Calculated properties

[DFT-r2SCAN] SrHgAs2O7 (space group P-1, triclinic): electron Fröhlich coupling constant = 2.31, electron-polaron binding energy Eb = 100 meV, polaron effective mass m*p (electron) = 0.63 m_0, Fröhlich polaron coupling constant for holes = 7.74, average LO phonon energy = 42 meV